DFT-r2SCAN predicts that Ru-doped Σ5 (210)[001] symmetric tilt grain boundary in fcc Rh (areal solute density 1.24 atoms/nm²) (remark: this method missed its lab check) has a segregation energy from its most stable site in bulk Rh (negative if bound) (most stable site) of -0.07 eV.